Calculated properties

- amorphous Ga-Zn oxide (Ga:Zn = 1:5), Ga atom (neighbours O at 1.84, 1.85 and 1.88 Å; nearest metal Zn at 2.83 Å; 1.7 Å from the defect) with the most spin in its sphere at an O vacancy holding one H (charge 0; as H on metal; the missing O was bonded to 1 Ga and 3 Zn; nearest metals Ga at 1.7 Å, Zn at 2.0 Å, Zn at 2.0 Å, Zn at 2.2 Å and Zn at 3.1 Å): r2SCAN (remark: a learned potential made the glass; this form is never the stable one in HSE06) l = 0 component of the spin population in the atom's PAW augmentation sphere 0.081 electrons, p component of the local spin magnetization in the PAW sphere 0.097 electrons, local d spin magnetization in the PAW sphere 0.011 electrons
- m-phase HfO2(010) film between TiN(001) contacts, O atom (bonded to 2 Hf at 1.96 to 2.00 Å and 1 Ti at 2.05 Å; 2.9 Å from the defect's centre; 2.0 Å into the monoclinic HfO2(010) from the electrode's outer plane) at O on N's site (in the electrode's outer plane) in a stack: r2SCAN ΔSCF (remark: atoms' shifts narrowly missed their lab check; one small model of the interface; the stack has a lower, rebuilt form; the oxide's binding energies are probably too high) O 1s binding energy relative to the Fermi level, calibrated to one measured line 531.10 eV
- diamond cubic silicon, N_Si defect, total magnetic moment 1 μB for q = 0 and 0 μB for q = -1: HSE06 (remark: such barriers missed their lab check, and real ones can be far lower) classical thermal barrier for electron capture from the 1D configuration-coordinate model, starting charge state 0 0.00 eV, nonradiative electron capture barrier in the Marcus approximation, charge state 0 before capture 0.00 eV, ΔE_b for h⁺ capture (Marcus), initial charge state -1 0.54 eV
- nitrogen vacancy (V_N) in the vicinity of the Si3N4/Si(001) interface, distance to interface 2 = 1.6 Å, in a-Si3N4, Si coordination number 3: HSE06 (remark: one site in one model) M_tot (spin) for charge state +1 0.00 μ_B, shortest distance between Si atoms on opposite sides of the vacancy, charge state +1 2.52 angstrom
- the gas-phase reaction Mo(CO)5 + SiF(OH)(OSiH3)2 → MoH(OSiF(OSiH3)2)(CO)5, second reactant: a molecular model of a silanol beside a fluoride; surface modeled: silica: ωB97X-D3(BJ) q(Mo) (Hirshfeld, reactant 1) 0.27 e, H–O interatomic distance for the bond undergoing reaction in the second reactant 0.96 angstrom, Mayer bond order (MBO) of the reactive H–O bond in the second reactant 0.93
- glassy AlOF, reaction Al* + F* + HNMe2(g) → Al(NMe2)* + HF(g) at a top Al atom (originally bonded to 4 F and 2 O), rebuilt surface, 1.39 nm² simulation cell: HSE06-D3(BJ)//r2SCAN+rVV10 (remark: not checked against measurements; one site of one small amorphous model) reaction energy ΔE for taking up the ligand 0.66 eV
- amorphous In-Ga-Zn-O (In:Ga:Zn = 1:3:2), O atom (bonded to 3 Ga; 2.92 Å from the defect) at an O vacancy holding one H (charge +1; as H on metal; the missing O was bonded to 1 In and 2 Ga; nearest metals Ga at 1.8 Å, In at 2.1 Å, Ga at 2.8 Å, Ga at 3.2 Å and Ga at 3.2 Å): HSE06 on r2SCAN geometries (remark: such values missed their lab check; a learned potential made the glass) ¹⁷O quadrupolar coupling constant C_Q 5.27 MHz
- In in place of one Nb atom 4.6 Å below the Nb(110) surface: rev-vdW-DF2 vertical position of In above the clean surface's outermost atoms -4.53 angstrom, shift of In from its lattice site 0.04 angstrom, minimum In–Nb interatomic distance 2.93 angstrom, QTAIM charge of In -0.61 e, max. host atom displacement 0.13 angstrom